In3As2Sb (I-4m2) / DFT-LDA / heat of formation -0.15 eV atom⁻¹
tetragonal nickel hafnium germanide Ni₂HfGe₂ (I4/mmm, No. 139) / HSE / heat of formation -0.54 eV atom⁻¹
monoclinic zirconium vanadium oxide ZrVO₄ (Pc, No. 7) / DFT-LDA (remark: doubtful: it includes the strain energy of another functional's geometry) / heat of formation -3.42 eV atom⁻¹
orthorhombic Zn₂GaNO₂ (Cmc2₁, No. 36) / r²SCAN / heat of formation -1.29 eV atom⁻¹
trigonal Ti₃V₃C₄Si₂ (P3m1, No. 156) / r²SCAN / heat of formation -0.78 eV atom⁻¹
rhombohedral Ca₄As₂HI (R3̄m, No. 166) / PBEsol+D3 / heat of formation -1.32 eV atom⁻¹
KSrTlCl6 (P312) / r2SCAN+D4 / heat of formation -1.88 eV atom⁻¹
orthorhombic InAlNSb (P222₁, No. 17) / GGA-PBEsol / heat of formation -0.04 eV atom⁻¹
orthorhombic calcium nickel silicide CaNi₂Si (Pmmn, No. 59) / GGA-PBEsol / heat of formation -0.57 eV atom⁻¹
RbSbO2 (C2/c) / PBEsol+D3(BJ) (remark: doubtful: it includes the strain energy of another functional's geometry) / heat of formation -1.63 eV atom⁻¹
rhombohedral magnesium scandium selenide MgScSe₂ (R3̄m, No. 166) / r²SCAN / heat of formation -1.57 eV atom⁻¹
tetragonal CaV₂Ga₄ intermetallic (I4/mmm, No. 139) / r2SCAN+rVV10 / heat of formation -0.37 eV atom⁻¹
KPbSeI (R3m) / PET-MAD-S 1.6 (machine-learned potential) / heat of formation -1.20 eV atom⁻¹
hexagonal La₂Ni₂SiP (P6̄m2, No. 187) / GGA-PBEsol / heat of formation -0.97 eV atom⁻¹
hexagonal Zr₂NS (P6₃/mmc, No. 194) / DFT-LDA / heat of formation -2.01 eV atom⁻¹
tetragonal Ga₂SbSe₄ (I4/m, No. 87) / GGA-PBEsol / heat of formation -0.35 eV atom⁻¹
monoclinic TiVSi₂C₄ (Pm, No. 6) / GGA-PBEsol / heat of formation 0.00 eV atom⁻¹
HfGeSi2O8 (Immm) / r²SCAN / heat of formation -2.75 eV atom⁻¹
cubic lanthanum aluminum oxide La₃AlO (Pm3̄m, No. 221) / optB88-vdW / heat of formation -1.48 eV atom⁻¹
orthorhombic NbCuNi₆ intermetallic (Cmmm, No. 65) / HSE / heat of formation 0.03 eV atom⁻¹
orthorhombic cesium tin hydride CsSnH (Ama2, No. 40) / PET-OMAD-S (machine-learned potential) / heat of formation -0.25 eV atom⁻¹
Ni5Ag (P4/mmm) / GGA-PBEsol / heat of formation 0.12 eV atom⁻¹
tetragonal Ag₂CuAuGa₈ intermetallic (I4/mmm, No. 139) / vdW-DF-cx / heat of formation -0.06 eV atom⁻¹
monoclinic thallium tin lead selenide Tl₂SnPbSe₃ (Cm, No. 8) / HSE / heat of formation -0.45 eV atom⁻¹
tetragonal lanthanum lutetium sodium oxide La₃LuNa₄O₄ (I4mm, No. 107) / optPBE-vdW / heat of formation -2.00 eV atom⁻¹
hexagonal Ti₆BSi₂ (P6̄2m, No. 189) / GGA-PBEsol / heat of formation -0.71 eV atom⁻¹
Mg4HgS2Se3 (R3m) / optB88-vdW (remark: doubtful: it includes the strain energy of another functional's geometry) / heat of formation -1.21 eV atom⁻¹
rhombohedral Pb₆HgS₆Se (R3m, No. 160) / PET-OMat-S (machine-learned potential) (remark: doubtful: it relaxed to a cell whose proportions differ from the given one's by over 8%) / heat of formation -0.35 eV atom⁻¹
tetragonal strontium ruthenium iridium arsenide SrRuIrAs₂ (I4̄m2, No. 119) / r2SCAN+SOC / heat of formation -0.76 eV atom⁻¹
trigonal cesium lithium hafnium fluoride CsLiHfF₆ (P312, No. 149) / SevenNet-0 (machine-learned potential) / heat of formation -3.45 eV atom⁻¹
orthorhombic CdSn₃TeSSe₂ (Amm2, No. 38) / GGA-PBEsol / heat of formation -0.38 eV atom⁻¹
tetragonal Ca₄AsSe₂Cl (I4/mmm, No. 139) / MACE-MPA-0 (machine-learned potential) / heat of formation -1.87 eV atom⁻¹